When TaNbN3 (R-3) is calculated with DFT-r2SCAN, the average volume per atom is 11.5 Å3/atom.
We ran r2SCAN+rVV10 on ordered Mg0.25Hg0.75Te (I-42m) and found that its average volume per atom is 34.4 Å3/atom.
We ran DFT-HSE06 on LaMgIO6 (P-31c) and found that its average volume per atom is 13.5 Å3/atom.
When Hf2ZrTaB4 (Pm) is calculated with DFT-r2SCAN, the average volume per atom is 12.6 Å3/atom.
We ran DFT-r2SCAN on Li2NdAgBi (P4/nmm) and found that its average volume per atom is 22.2 Å3/atom.
When Ba4PtSb2 (I-42d) is calculated with r2SCAN+rVV10, the average volume per atom is 37.8 Å3/atom.
We ran DFT-r2SCAN on TlBaLaSc2Se2S4 (P-1) and found that its average volume per atom is 25.4 Å3/atom.
We ran DFT-HSE06 on ordered Zr0.25Ti0.75O2 (P2/c) and found that its average volume per atom is 10.4 Å3/atom.